TaNbPN (P1)
functional: PBEsol
mean N–neighbor distance (6 nearest neighbors): 2.370 angstrom

HfTi2Nb3C5N (Cm)
functional: PBEsol
mean N–neighbor distance (6 nearest neighbors): 2.226 angstrom
mean C–neighbor distance (6 nearest neighbors): 2.206 angstrom